- NH2/H-terminated Si(100)-(2×1) (one of each per dimer, all NH2 on the same side of the dimer row), HfCl4 adsorbed, lateral cell area 1.18 nm², under 10 Pa of gas: transition-state theory on r2SCAN+rVV10 (remark: not checked against measurements) log10 of the equilibrium site occupancy (fraction of sites) by the intact molecule at 250 °C, neglecting reactions 0.0
- TiN(111), with a full layer of O in the places of the next N, and H on one O in three, carrying the product of O-H* + CoCp2 → O-Co(C5H5)* + CpH, H2 adsorbed, lateral cell area 0.93 nm², under 10 Pa of gas: transition-state theory on optB88-vdW//r2SCAN+rVV10 (remark: not checked against measurements; the precursor's own reaction is doubtful) log10 of the equilibrium site occupancy (fraction of sites) by the intact molecule at 250 °C, neglecting reactions -7.1
- clean molybdenum (110) surface, Mo(CO)6 adsorbed on a full inhibitor layer of 2,2,6,6-tetramethyl-3,5-heptanedione (enol) (bound by Hthd → C11H19O2* + ½ H2; 1.3 per nm²), lateral cell area 1.54 nm², under 10 Pa of gas: transition-state theory on rev-vdW-DF2//r2SCAN+rVV10 (remark: not checked against measurements; it binds more strongly between the inhibitors; with estimated vibrations) log10 of the equilibrium site occupancy (fraction of sites) by the intact molecule at 250 °C, neglecting reactions -12.2
- amorphous Al2O3 at an OH density of 7.2 per nm² with adsorbed Ru(chd)(CO)2*, formed by loss of CO from Ru(chd)(CO)3, H2 adsorbed, lateral cell area 1.11 nm², under 10 Pa of gas: transition-state theory on rev-vdW-DF2//r2SCAN+rVV10 (remark: not checked against measurements; one patch of a glass that a learned potential made; the slab has a lower form) log10 of the equilibrium site occupancy (fraction of sites) by the intact molecule at 250 °C, neglecting reactions -8.0
- clean tungsten (110) surface, H2O adsorbed on a full inhibitor layer of C6H6 (bound by C6H6 → C6H5* + ½ H2; 2.7 per nm²), lateral cell area 1.48 nm², under 10 Pa of gas: transition-state theory on rev-vdW-DF2//r2SCAN+rVV10 (remark: r2SCAN+rVV10 missed its lab check on layers' densities and losses; includes a rearrangement of the surface) log10 of the equilibrium site occupancy (fraction of sites) by the intact molecule at 250 °C, neglecting reactions -10.1
- native oxide of molybdenum, modeled as amorphous MoO3 with 4.1 OH per nm², bis(ethylcyclopentadienyl)ruthenium adsorbed on a full inhibitor layer of aniline (bound by aniline + OH* → C6H6N* + H2O; 2.7 per nm²), lateral cell area 1.46 nm², under 10 Pa of gas: transition-state theory on optB88-vdW//r2SCAN+rVV10 (remark: not checked against measurements; one patch of a glass that a learned potential made; with estimated vibrations) log10 of the equilibrium site occupancy (fraction of sites) by the intact molecule at 250 °C, neglecting reactions -2.9
- amorphous SiO2 with 4.1 OH per nm², (tert-butylimido)tris(dimethylamido)tantalum adsorbed on a full inhibitor layer of (dimethylamino)trimethylsilane (bound by SiMe3(NMe2) + H* → SiC3H9* + C2H7N; 2.8 per nm²), 1.45 nm² cell, gas at 10 Pa: transition-state theory on HSE06-D3(BJ)//r2SCAN+rVV10 (remark: not checked against measurements; one patch of a glass that a learned potential made; the slab has a lower form; with estimated vibrations) log10 of the equilibrium site occupancy (fraction of sites) by the intact molecule at 250 °C, neglecting reactions -9.4
- clean C54-TiSi2(001) surface, H2O adsorbed on a full inhibitor layer of acetic acid (bound by AcOH → C2H3O2* + H*; 3.2 per nm²), lateral cell area 1.57 nm², under 10 Pa of gas: transition-state theory on rev-vdW-DF2//r2SCAN+rVV10 (remark: r2SCAN+rVV10 missed its lab check on layers' densities and losses; includes a rearrangement of the surface; the slab has a lower form) log10 of the equilibrium site occupancy (fraction of sites) by the intact molecule at 250 °C, neglecting reactions -5.4